r2SCAN meta-GGA gives CuAuAl2O4 (space group P-6m2) a ΔHf of -2.18 eV per atom.
r2SCAN meta-GGA gives Cu4Li6MgS20Si5Zn4 (space group #82) a ΔHf of -1.00 eV per atom.
r2SCAN meta-GGA gives La7N14SrZr6 (space group #148) a ΔHf of -1.66 eV per atom.
r2SCAN meta-GGA gives AlLiO8Si3 (space group #2) a ΔHf of -3.01 eV per atom.
r2SCAN meta-GGA gives Fe11SiY (space group #129) a ΔHf of -0.11 eV per atom.
r2SCAN+U predicts that O4V3 (space group #1) has a ΔHf of -2.35 eV per atom.
r2SCAN meta-GGA predicts that Cu4Pt8Y (space group #139) has a ΔHf of -0.37 eV per atom.
r2SCAN+rVV10 predicts that CsSbSe3 (space group #4) has a ΔHf of -0.66 eV per atom.
r2SCAN meta-GGA gives Na11Zr24N36 (space group Pmmm) a ΔHf of -1.55 eV per atom.
r2SCAN+rVV10 predicts that CaMgS2 (space group #166) has a ΔHf of -2.07 eV per atom.
r2SCAN+rVV10 gives GeHf2KTe2 (space group #164) a ΔHf of -1.00 eV per atom.
r2SCAN meta-GGA gives SrPtSb-type AsBaPt a ΔHf of -1.14 eV per atom.